Calculations on the reaction Zn-O + H2O → Zn-OH + H-O of one molecule with one Zn-O bond in ZnSnO₃ in the amorphous state (at one 2 Å bond picked for a low transition state, with the attacked Zn bonded to 4 O, and the leaving O to 2 Zn and 1 Sn at angles of 97° and 125° to the bond, at the transition state) with r2SCAN+rVV10 (remark: a learned potential made the glass; other bonds change too) yield a Bader charge of the attacked Zn of 1.33 e, a Bader charge of the leaving O of -1.31 e, a Bader charge of the molecule's O of -1.33 e and a Bader charge of the transferred H of 0.64 e.

Calculations on a platinum substitutional on aluminum (PtAl) in monoclinic Al₃YN₄ in Cm (ordered alloy, Wyckoff position 2a, coordinated by 4 N at an average distance of 1.95 Å) with G₀W₀@r2SCAN + r2SCAN relaxation energies (remark: spin-orbit coupling matters here, and is left out; less sure for a partly filled d or f shell; a charge may not be stable; the host's gap may be too narrow; not converged with the cell's size; not checked against measurements) yield a transition level above valence band (-1/-2) of 2.67 eV and a transition level above valence band (-2/-3) of 2.79 eV.

With PBEsol (partly with r2SCAN force constants) + T-matrix and Boltzmann transport, we obtain for a titanium substitutional on carbon (TiC) in 4H-SiC (4H, hexagonal C site, q=+1, 1 unpaired e⁻, Ti in a vacancy–interstitial-like position, free-carrier scattering neglected, orientation average) (remark: the same calculation in r2SCAN missed its lab check on dopants that give free carriers; the defect's scattering is probably a little low; leaves out scattering by the defect's spin or reorientation; from a small supercell, whose images affect the defect strongly) a threshold defect concentration (lowering the lattice thermal conductivity at 300 K by 10%) of 2.1e+18 cm⁻³ and a threshold defect concentration (lowering the lattice thermal conductivity at 300 K by 50%) of 3.5e+19 cm⁻³.

With RPBE on r2SCAN geometries, we obtain for lanthanum diffusion by exchange with a vacancy in cubic TiC in Fm3̄m (substituting for Ti, as a complex with a vacant Ti site) (remark: not checked against measurements) a solute-vacancy binding energy (positive if they attract) of 3.05 eV.

With r2SCAN meta-GGA, we obtain for an O atom (bonded to 1 In and 3 Zn; 3.33 Å from the defect) at interstitial H (charge -1; as a hydroxyl; nearest metals Zn at 2.5 Å, Zn at 2.8 Å, In at 2.8 Å, In at 2.8 Å and Zn at 2.8 Å) in amorphous In-Ga-Zn oxide (In:Ga:Zn = 5:1:3) (remark: not checked against measurements; a learned potential made the glass; it may ionize in a larger cell; metals trap two of the electrons, and in HSE06 such forms are almost never as stable as charge +1; includes a lasting rearrangement of the glass; without the cell's charged background, about 0.2 eV higher per unit of positive charge; with the core hole its sign may differ) an initial-state O 1s binding-energy shift (relative to its element's mean in the defect-free film) of 0.19 eV and an initial-state O 1s binding-energy shift (relative to the same atom without the defect) of 0.35 eV.

With PBEsol on HSE06 geometries, we obtain for the germanium–vacancy complex (GeY–VO) in cubic Y₂O₃ (charge 0, spin 1/2, on the Y site with 6 O at a mean 2.28 Å, about C1 symmetry, nucleus: Y with 5 O at 2.21 to 2.30 Å, 3.79 Å from the atom with the most spin) (remark: this charge is never the stable one; the isotropic part lacks core polarization) an isotropic ⁸⁹Y hyperfine coupling a of -56.0 MHz and an axial ⁸⁹Y hyperfine coupling b (A∥ = a + 2b) of -4.85 MHz.

With HSE06 hybrid DFT, we obtain for the arsenic–hydrogen complex (As_Ga–Hᵢ) in GaAs (spin-polarized, total moment 1 μB at charge state 0 and 0 μB at charge state -1) (remark: one charge is never the lowest (negative U); such values missed their lab check) a relaxation energy (charge 0, from the geometry of charge -1) of 0.11 eV, a Huang Rhys factor (charge 0, from the geometry of charge -1) of 5.0, an effective phonon energy (charge 0, along the 0/-1 configuration coordinate) of 20 meV, a relaxation energy (charge -1, from the geometry of charge 0) of 0.11 eV, a Huang Rhys factor (charge -1, from the geometry of charge 0) of 5.1 and an effective phonon energy (charge -1, along the 0/-1 configuration coordinate) of 20 meV.

Calculations on interstitial As in HfSiO4 in I41/amd with HSE06 hybrid DFT (remark: a lower state may be missing; a charge may not be stable; the carriers may be the host's own; a further charge may be stable; this method missed its lab check) yield a lowest stable charge of -5 e.

Calculations on an O atom (bonded to 2 Ga and 2 Zn at 1.86 to 2.24 Å) in amorphous Ga-Zn oxide (Ga:Zn = 2:1) (defect-free, quenched sample 3) with r2SCAN with semicore states (remark: such values missed their lab check; a learned potential made the glass) yield a quadrupole coupling C_Q of ¹⁷O of 3.42 MHz.

Calculations on the polar orthorhombic Pca21 phase of ZrO₂ codoped with nitrogen on 1.56% and chlorine on 1.56% of the anion sites (fully relaxed Zr₃₂O₆₂NCl supercell) with HSE06 hybrid DFT yield a mean static permittivity (at fixed strain) of 25.3, a static permittivity along the long axis a (at fixed strain) of 21.5, a static permittivity along b (at fixed strain) of 26.9 and a static permittivity along the polar axis c (at fixed strain) of 27.5.

With LAK on r2SCAN geometries, we obtain for an In atom (neighbours O at 1.99, 2.07 and 2.10 Å; nearest metal In at 2.99 Å; 2.8 Å from the defect) at an O vacancy holding one H (charge 0; as H on metal; the missing O was bonded to 3 In; nearest metals In at 2.1 Å, In at 2.2 Å, In at 2.8 Å, In at 2.9 Å and In at 3.5 Å) in amorphous In-Zn-O with In:Zn = 2:1 (remark: not checked against measurements; a learned potential made the glass; the structure isn't a minimum in HSE06; the isotropic part lacks core polarization; this form is never the stable one in HSE06) an isotropic ¹¹⁵In hyperfine coupling of 1685 MHz, a principal ¹¹⁵In hyperfine value (smallest in size) of 1610 MHz, a principal ¹¹⁵In hyperfine value (middle in size) of 1614 MHz and a principal ¹¹⁵In hyperfine value (largest in size) of 1831 MHz.

With PBE0-D3(BJ)/SMD//B3LYP-D4, we obtain for aqueous-phase scission of the tantalum–oxygen bond in TaO(OH)₂-OTaO(OH)₂ (a molecular model for Ta₂O₅) by the OH⁻ ion (1 M etchant, +3 explicit H2O, hydrolytic cleavage) (remark: this method missed its lab check; the change with temperature is unreliable; the metal has fewer neighbors than in many solids, so may react far more easily than its film; the metal may hold too few waters; ωB97M-V's barriers on metals are below measured ones; forms with a further bridge, which can be much lower, were left out) a log10 of the Eyring rate per bond in s⁻¹ (80 °C, 1 mol/L of etchant) of 5.4.

Calculations on the etch reaction ZrF4(s) + iPrOH(g) → ZrF3(OiPr)(g) + HF(g) of bulk ZrF4 in C2/c with RPBE//r2SCAN+rVV10 (remark: only r2SCAN+rVV10 has a lab check's verdict) yield an overall reaction energy per atom removed of 0.79 eV.

Calculations on magnesium atom replacing rhodium at the Σ3 [11̄0](111) symmetric tilt grain boundary in RhAl of CsCl type (A = 0.61 nm² per solute) with r2SCAN meta-GGA (remark: not checked against measurements; the fracture surfaces are metastable) yield a Rice-Wang change in the work of separation per solute atom (negative if embrittling) (solute at its most stable site on either fracture surface) of -1.58 eV, a change in the work of separation per area (solute at its most stable site on either fracture surface) of -0.41 J/m² and a free-surface segregation energy from a substitutional site in bulk RhAl (negative if bound) (solute at its most stable site on either fracture surface) of -3.02 eV.

Calculations on H-adsorbed wurtzite ZnO(101̄0) (11.9 atoms/nm², initially bare) (1.34 nm² supercell) with HSE06//r2SCAN+rVV10 (remark: a rebuilt layer, which a real surface needn't reach) yield a shift of the vacuum level from the unmodified surface (against the potential deep in the slab) of -1.07 eV.

Calculations on an ordered monolayer of the amine C8H19N (R-NH2 → RNH2*, R = octyl) on clean rhodium (111) surface (areal density 4.6 nm⁻², 2-molecule supercell) with r2SCAN+rVV10 on rev-vdW-DF2 geometries (remark: not checked against measurements) yield a reaction energy per molecule (from the uncoated surface and the gas, negative if favourable) of -1.74 eV and a work function of the uncoated surface of 5.25 eV.

Calculations on a vertically stacked bilayer of ZrSSe over SnS₂ (ZrSSe ordered S-Zr-Se from below) in AbC AbC stacking (stacking written from the bottom layer up, anion sites capitalized, lattice mismatch fully accommodated by strain) with rev-vdW-DF2 with spin-orbit coupling (remark: not checked against measurements) yield a valence band maximum relative to the vacuum above (at Γ) of -5.859 eV, a share of the valence band maximum on layer 1 from the bottom of 0.00 %, a share of the valence band maximum on layer 2 from the bottom of 100 %, a conduction band minimum relative to the vacuum above (at M) of -5.542 eV, a share of the conduction band minimum on layer 1 from the bottom of 48 % and a share of the conduction band minimum on layer 2 from the bottom of 52 %.

With r2SCAN+rVV10, we obtain for the reaction Sn(SCH3)3* + F* + CH3SH(g) → Sn(SCH3)4* + HF(g) at a top Sn atom (originally bonded to 6 F) on (001) surface of SnF₄ (1.65 nm² supercell) (remark: not checked against measurements; a state may be metastable) a reaction energy of the ligand's uptake of 0.05 eV.

Calculations on the reaction N-H* + TiF4 → N-TiF3* + HF (first ligand exchange) on (0001) surface of β-Si₃N₄ covered with NH₂ (6.0 nm⁻²) and NH (6.0 nm⁻²) (cell area 1.50 nm²) with HSE06-D3(BJ)//r2SCAN+rVV10 with a CCSD(T) cluster correction (remark: r2SCAN+rVV10 missed its lab check on barriers) yield an activation barrier (from the adsorbed state) of 1.43 eV, a transition-state energy (relative to the separated reactants) of 0.10 eV, a reverse barrier (from the adsorbed products) of 0.01 eV and an overall barrier (largest rise from any state to a later one, desorption included) of 1.48 eV.

With PBE0-D3(BJ)//ωB97X-D3(BJ), we obtain for the gas-phase protolysis SiH(N(CH3)2)3 + HBr → SiHBr(N(CH3)2)2 + HN(CH3)2 a reaction enthalpy at 298 K of -41.6 kJ/mol.

With PBEsol on r2SCAN geometries, we obtain for vanadium diffusion by exchange with a vacancy in hexagonal TaB₂ in P6/mmm (substituting for Ta, as a complex with a vacant Ta site) a magnetic moment of V (in the lowest state) of 0 μB.

With r2SCAN meta-GGA, we obtain for lanthanum diffusion by exchange with a vacancy in tetragonal Al₃Ru₂ in I4/mmm (at a Ru lattice site with a paired Ru vacancy, rich limits bounded by the pure elements or by spontaneously forming vacancies, no competing compounds included) (remark: this method missed its lab check; diffusion in real samples may be far faster) an activation energy of diffusion with equilibrium vacancies (Ru-rich) of 5.00 eV and an activation energy of diffusion with equilibrium vacancies (Al-rich) of 3.08 eV.

Calculations on a sodium substitutional on tin (NaSn) in romarchite (SnO) (charge -1, atom: Sn with 4 O at 2.16 to 2.28 Å, 3.4 Å from the defect) with HSE06 ΔSCF on r2SCAN geometries (remark: such values missed their lab check, which had only other elements) yield a core-level Sn 3d binding-energy shift (relative to the perfect crystal) of -0.37 eV.

Calculations on a germanium substitutional on lanthanum (GeLa) in hexagonal La₂O₃ (spin magnetic moments of 1 and 0 μB in charge states 0 and -1, respectively, metastable in charge state 0) with HISS (remark: one charge is never the lowest (negative U); such values missed their lab check) yield a vertical emission energy if radiative (electron capture at charge 0) of 1.47 eV and a vertical photoionization energy (electron release from charge -1) of 4.30 eV.